Calculated properties

LAK on r2SCAN geometries gives an H atom (neighbours Ga at 1.56 Å (which has 3 O); nearest O at 2.65 and 2.67 Å) at an O vacancy holding two H (charge 0; as two H on metals; the missing O was bonded to 1 Ga and 2 Zn; nearest metals Ga at 1.8 Å, Zn at 2.0 Å, Zn at 2.8 Å, In at 2.9 Å and Ga at 3.7 Å) in low-density a-InGaZnO4 model with ρ = 4.75 g·cm⁻³ (remark: such values missed their lab check, which had only other elements; a learned potential made the glass) a ²H NMR quadrupolar coupling parameter C_Q of 0.077 MHz and an electric-field-gradient (EFG) asymmetry η of 0.02.

PBEsol on HSE06 geometries predicts that Nb_Si in alpha-quartz SiO2 (charge -1, spin 1, about C2 symmetry, nucleus: Si with 4 O at 1.58 to 1.63 Å, 3.17 Å from the atom with the most spin, mean of 2 alike) has a N↑ − N↓ in the atom's Voronoi cell of 0.004 electrons.